Calculated properties

Q: What does DFT (r2SCAN) give for BiZrO4 (P-1)?
A: The lattice thermal conductivity along a at 300 K by the Boltzmann equation in r2SCAN is 2.49 W/(m K), the lattice thermal conductivity along b at 300 K by the Boltzmann equation in r2SCAN is 2.35 W/(m K), the lattice thermal conductivity along c at 300 K by the Boltzmann equation in r2SCAN is 2.16 W/(m K), the free path beyond which half of the heat is carried at 300 K by the Boltzmann equation in r2SCAN is 21.6 nm, the mean lattice thermal conductivity with one isotope of each element at 300 K by the Boltzmann equation in r2SCAN is 2.35 W/(m K) and the share of the heat-carrying phonons' scattering that is by four-phonon collisions at 300 K by the Boltzmann equation in r2SCAN is 7.8 %.

Q: What does Boltzmann equation in r²SCAN, with Zr's mass set to 178.5 give for rhombohedral Ba$_{2}$Zr$_{7}$O$_{16}$ (#148) (temperature: 300, grain: 20, mass of: Zr, mass: 178.5)?
A: The mean lattice thermal conductivity at 300 K by the Boltzmann equation in r2SCAN, with one element's mass changed is 5.16 W/(m K), the lattice thermal conductivity in its best direction at 300 K by the Boltzmann equation in r2SCAN, with one element's mass changed is 6.35 W/(m K), the lattice thermal conductivity in its worst direction at 300 K by the Boltzmann equation in r2SCAN, with one element's mass changed is 4.56 W/(m K), the ratio of the best direction's lattice thermal conductivity to the worst's at 300 K by the Boltzmann equation in r2SCAN, with one element's mass changed is 1.39, the mean lattice thermal conductivity with one isotope of each element at 300 K by the Boltzmann equation in r2SCAN, with one element's mass changed is 5.19 W/(m K) and the mean width of the phonons, as a share of their frequency, at 300 K by the Boltzmann equation in r2SCAN, with one element's mass changed is 2.50 %.

Q: What does Boltzmann equation in r²SCAN give for orthorhombic RbCuHfSe$_{3}$ (#63) (temperature: 300)?
A: The mean lattice thermal conductivity at 300 K by the Boltzmann equation in r2SCAN is 1.57 W/(m K), the lattice thermal conductivity in its worst direction at 300 K by the Boltzmann equation in r2SCAN is 0.52 W/(m K), the ratio of the best direction's lattice thermal conductivity to the worst's at 300 K by the Boltzmann equation in r2SCAN is 4.44, the mean width of the phonons, as a share of their frequency, in r2SCAN at 300 K is 3.9 % and the share of the lattice thermal conductivity that is tunnelling between modes in r2SCAN at 300 K is 10.49 %.

Task: estimate the r²SCAN+U result for MgMnTi2O6 (R3).
Answer: largest atomic moment 4.14 μB, magnetisation 0.00 T and lead of parallel spins over the best other order -3 meV per magnetic atom

Task: estimate the DFT (r2SCAN) result for trigonal V$_{2}$Mn$_{3}$Al(01$\bar{1}$2) surface (#164).
Answer: surface energy 2.12 J/m²

Task: estimate the DFT (r2SCAN) result for tetragonal ThRhSi$_{3}$ (#107).
Answer: shear modulus 67 GPa and Young's modulus 172 GPa

Q: What does r²SCAN+U give for NiSnF6 (R-3)?
A: The density is 4.67 g/cm³ and the energy above competing phases is -72 meV/atom.

Task: estimate the r²SCAN, for the best-conducting or the mean polarisation result for ScTiAs (I4/mmm) (remark: above a zero of ε1 at 1.27 eV that is too damped to count).
Answer: energy of the lowest plasmon for the best-conducting or the mean polarisation 17.97 eV

Task: estimate the r²SCAN+rVV10 result for orthorhombic DyAsTe(112) surface (#62).
Answer: surface energy 0.97 J/m²

Task: estimate the DFT (r2SCAN) result for rhombohedral Hf$_{2}$AuAl$_{3}$(01$\bar{1}$5) surface (#166).
Answer: work function 4.12 eV

Q: What does DFT (r2SCAN) give for tetragonal AgBiOSe(102) surface (#129)?
A: The surface energy is 0.52 J/m².

Q: What does Boltzmann equation in r²SCAN give for LiYF4 (I41/a)?
A: The share of the lattice thermal conductivity that is tunnelling between modes at 300 K by the Boltzmann equation in r2SCAN is 8.63 %, the ratio of the best direction's lattice thermal conductivity to the worst's at 300 K by the Boltzmann equation in r2SCAN is 1.31, the lattice thermal conductivity in its worst direction at 300 K by the Boltzmann equation in r2SCAN is 5.18 W/(m K), the mean width of the phonons, as a share of their frequency, at 300 K by the Boltzmann equation in r2SCAN is 2.08 %, the mean lattice thermal conductivity at 300 K by the Boltzmann equation in r2SCAN is 5.72 W/(m K) and the mean lattice thermal conductivity in r2SCAN at 300 K in grains of 20 nm is 2.78 W/(m K).
Measurements on it find a thermal conductivity of 6 W/(m K) (single crystal).

Q: What does DFT (r2SCAN) give for trigonal ordered Hf$_{0.375}$Zr$_{0.625}$N (#164)?
A: The magnetic moment is 0.00 μB per atom.

Q: What does DFT (r2SCAN) give for tetragonal Ir$_{3}$Si(112) surface (#140)?
A: The surface energy is 2.73 J/m².

Q: What does r²SCAN+U give for monoclinic ZnNiP$_{4}$O$_{12}$(10$\bar{2}$) surface (#15)?
A: The surface energy is 0.96 J/m².

Q: What does r²SCAN, with independent particles give for tetragonal MnCo$_{2}$Al$_{4}$ (#139)?
A: The film's extinction coefficient k at 193 nm is 2.57 and the film's refractive index n at 193 nm is 1.69.

Task: estimate the hybrid DFT (HSE06) result for Tl3BO3 (P63/m).
Answer: theoretical least direct gap 2.28 eV

Q: What does r²SCAN, with independent particles give for Mg2NiIr5B2 (P4/mbm)?
A: The film's extinction coefficient k at 193 nm is 1.77 and the film's refractive index n at 193 nm is 1.76.

Task: estimate the r²SCAN+rVV10 result for Hg2CdTe2S (Cmc21).
Answer: formation energy -0.31 eV per atom

Q: What does DFT (r2SCAN) give for orthorhombic NbSi (#63)?
A: The shear modulus is 106 GPa and the Young's modulus is 271 GPa.

Task: estimate the r²SCAN0 result for AgSbSiO5 (Pnna) (remark: without LO-TO splitting).
Answer: highest zone-center phonon 1095 cm⁻¹

Q: What does DFT (r2SCAN) give for tetragonal La$_{2}$Pd$_{2}$O$_{5}$ (#84)?
A: The shear modulus is 57 GPa and the Young's modulus is 151 GPa.

Q: What does r²SCAN, for the best-conducting or the mean polarisation give for monoclinic KTa$_{2}$Te$_{4}$ (#12) (wavelength: 1550, thickness: 10) (remark: above a zero of ε1 at 0.44 eV that is too damped to count)?
A: The energy of the lowest plasmon for the best-conducting or the mean polarisation is 16.30 eV.

Task: estimate the hybrid DFT (HSE06) result for rhombohedral Ag$_{2}$TcCl$_{6}$ (#148) (remark: without spin-orbit coupling).
Answer: least vertical distance from the electrons' band to the next, near its edge, in HSE06, up to 5 eV 0.07 eV and mean electron mass within the layers in HSE06 3.17 mₑ

Q: What does DFT (r2SCAN) give for monoclinic Cs$_{2}$BeO$_{2}$ (#14)?
A: The density-of-states mass of the electrons is 0.42 mₑ, the density-of-states mass of the holes is 9.29 mₑ, the electrons' least distance to the next band, among the states near their edge is 0.92 eV, the electron mass in the lightest direction is 0.39 mₑ, the electron mass in the heaviest direction is 0.45 mₑ and the distance from the electrons' edge to the other spin's is 0.00 eV.

Task: estimate the DD-r²SCANH with spin-orbit coupling result for Ti3GeO8 (C222).
Answer: excess of the least direct gap over the band gap by DD-r2SCANH 0.00 eV

Task: estimate the TASK result for AsPO5 (P212121).
Answer: theoretical excess of the least direct gap over the band gap in TASK 0.03 eV

Q: What does hybrid DFT (HSE06) give for spinel AgIn$_{5}$S$_{8}$?
A: The magnetic moment is 0.00 μB per atom.

Task: estimate the DFT (r2SCAN) result for cubic BiPtS (#198).
Answer: volume 21.4 Å³ per atom

Task: estimate the hybrid DFT (HSE06) result for triclinic Li$_{2}$Mn$_{3}$O$_{7}$ (#2).
Answer: theoretical band gap 3.56 eV

Task: estimate the DFT (r2SCAN) result for tetragonal HfNi$_{2}$Si$_{3}$ (#139).
Answer: rise of the highest Raman-active line for 1% of linear compression 24.8 cm⁻¹

Task: estimate the r²SCANh result for Cu2CoSiO5 (C2/m).
Answer: volume 11.3 Å³ per atom